Q: What does DFT-r2SCAN give for CuZn3S4 [I-42m]?
A: The magnetic moment per atom is 0.0 μB per atom.

Task: estimate the r2SCAN+rVV10 result for O4SiTe [P21/m, #11].
Answer: self-trapping energy EST of a hole 0.63 eV and position of the hole polaron level relative to the valence band edge 2.27 eV

Task: estimate the DFT-r2SCAN result for Ni6RhO8 [Fm-3m].
Answer: volume 10 Å³/atom

Q: What does DD-RSH-CAM with spin-orbit coupling give for F3O3Rb2SrTa [R3m, #160]?
A: The offset of the lowest direct gap above the band gap calculated with DD-RSH-CAM is 0.00 eV.

Q: What does DFT-r2SCAN give for AsCo2Ga2Ge (0001) [R3m, #160] (nonmagnetic calculation)?
A: The surface formation energy is 0.7 J/m2.

Q: What does DFT-r2SCAN give for hydrogen at an interstitial site (H(i)) in Al2Ru3Si [Cmmm, #65]?
A: The H–host binding energy for a single guest atom is -0.52 eV, the ΔV on adding one H atom is 3.0 Å³ and the net cell magnetic moment change ΔM for one added H atom is 0.00 Bohr magnetons.

Q: What does DFT-r2SCAN give for N2Ti3 [Pbcn, #60]?
A: The crystallographic density Dx is 5.13 g/cm³, the formation energy with respect to competing phases is 318 meV per atom, the cohesion energy is 6.08 eV/atom and the DOS(EF) is 0.59 per eV per atom.

Task: estimate the r2SCAN+D4 result for GeLa4Te4 [Cmce, #64].
Answer: magnetic moment per atom 0.0 μB per atom

Task: estimate the DFT-r2SCAN result for GeNi12Sn2Zn9 [Pmm2, #25].
Answer: volume 12 Å³/atom

Task: estimate the DFT-r2SCAN result for IPd5Zn [P4/mmm, #123].
Answer: volume 17 Å³/atom

Q: What does DFT-r2SCAN give for La5Tl3 (001) [P4/ncc, #130] (remark: on (001), next to La)?
A: The final-state energy for CH4 dissociation onto adjacent sites (r2SCAN) is -0.97 eV.

Task: estimate the r2SCAN+U+rVV10 result for the (001) surface of CuCrO4 [P-1].
Answer: VBM depth below vacuum 7.6 eV

Task: estimate the r2SCAN+rVV10 result for Hf2KSe4 [Cmcm, #63].
Answer: average surface energy of the equilibrium crystal shape 0.43 J/m2, largest {hkl} Wulff area fraction 46 %, flatness of the Wulff construction 1.73, crystal elongation from the Wulff construction 1.03, sphericity of the Wulff shape 0.86 and E_form (5 nm NP) -1.388 eV/atom

Q: What does RPBE give for AsLaNiO (110) [P4/nmm, #129]?
A: The RPBE-calculated hydrogen adsorption energy ΔE_H* is -0.14 eV.

Q: What does RPBE give for GeNi6Si (112) [P4/mmm, #123]?
A: The RPBE-calculated carbon adsorption energy ΔE_C* is 2.54 eV, the RPBE-calculated oxygen adsorption energy ΔE_O* is 0.14 eV and the RPBE adsorption energy difference E_ads(C) − E_ads(O) is 2.40 eV.

Task: estimate the r2SCAN+U result for MgNiMnO4 [Imma].
Answer: magnetic moment per atom 0.1 μB per atom

Q: What does optB86b-vdW give for As4LaLi6Y [P-3m1, #164]?
A: The ΔEf is -1.1 eV/atom.

Q: What does DFT-r2SCAN give for AsNdOZn [P4/nmm, #129] (remark: 4f moments left out)?
A: The magnetic moment per atom is 0.0 μB per atom.

Q: What does DFT-r2SCAN give for P3Pa2Rb (0001) [P-3m1, #164] (different surface termination)?
A: The surface formation energy is 0.8 J/m2.

Task: estimate the DFT-r2SCAN result for CsO16V7 [P-4, #81].
Answer: crystallographic density Dx 3.67 g/cm³, cohesion energy 5.83 eV/atom and DOS(EF) 0.203 per eV per atom

Q: What does r2SCAN+rVV10 give for S2Sb [C2/m, #12]?
A: The bulk modulus B is 32 GPa.

Task: estimate the DFT-r2SCAN result for As5Zr4 [P-3m1, #164].
Answer: average surface energy of the equilibrium crystal shape 0.59 J/m2, largest {hkl} Wulff area fraction 63 %, flatness of the Wulff construction 3.09, crystal elongation from the Wulff construction 1, sphericity of the Wulff shape 0.71 and E_form (5 nm NP) -0.969 eV/atom

Task: estimate the r2SCAN+rVV10 result for alpha-GaHO2 [Pnma, #62].
Answer: magnetic moment per atom 0.0 μB per atom

Task: estimate the DFT-HSE06 result for KBa2IrO6 [P21/c].
Answer: computed bandgap energy 1.2 eV

Q: What does DFT-HSE06 give for AsGe18N23 [Pm, #6]?
A: The crystallographic density Dx is 5.37 g/cm³.

Q: What does DFT-r2SCAN give for BaPdSe [P213]?
A: The computed bandgap energy is 0.7 eV.

Task: estimate the DFT-r2SCAN result for a neutral copper vacancy (VCu) in AlCuGeP4Si [I-4, #82].
Answer: change in net magnetic moment per vacancy 0.00 Bohr magnetons

Q: What does DD-RSH-CAM with spin-orbit coupling give for As4HgSi2Zn [I-4, #82]?
A: The computed bandgap energy is 1.4 eV.

Q: What does the study of doping limits (r2SCAN+rVV10, against HSE06's band edges) give for Bi2OS2 [P4/nmm, #129]?
A: The VBM-referenced Fermi energy at the hole-doping limit is 0.48 eV and the n-type doping limit below the conduction band minimum is -0.03 eV.

Task: estimate the r2SCAN+rVV10 result for Al2CaNi [Cmcm, #63].
Answer: crystallographic density Dx 3.45 g/cm³, formation energy with respect to competing phases -10 meV per atom, cohesion energy 4.15 eV/atom and DOS(EF) 0.44 per eV per atom

Task: estimate the DFT-r2SCAN result for VB3 [P63/mmc].
Answer: ΔEf -0.5 eV/atom

Q: What does DFT-r2SCAN give for B2GaMn5 [I4/mcm, #140]?
A: The maximum local magnetic moment is 2.70 Bohr magnetons, the magnetization is 1.39 T, the absolute value of the spin polarization at EF is 7 % and the energy of the lowest non-ferromagnetic order relative to the ferromagnetic state is 40 meV per magnetic atom.